SevenNet-l3i5 (machine-learned potential) predicts that Y8Fe in P-62m has an elastic stiffness c44 of 13.30 GPa, a ν_VRH of 0.394, a polycrystalline P-wave velocity of 3.501 km s⁻¹, a polycrystalline shear wave velocity of 1.462 km s⁻¹ and a θD from the mean sound velocity of 159.0 K. SevenNet-0+D3(BJ) (machine-learned potential) gives CdInSbTe in R3m an elastic stiffness c44 of 7.39 GPa, a ν_VRH of 0.400, a polycrystalline P-wave velocity of 3.031 km s⁻¹, a polycrystalline shear wave velocity of 1.239 km s⁻¹ and a θD from the mean sound velocity of 127.5 K.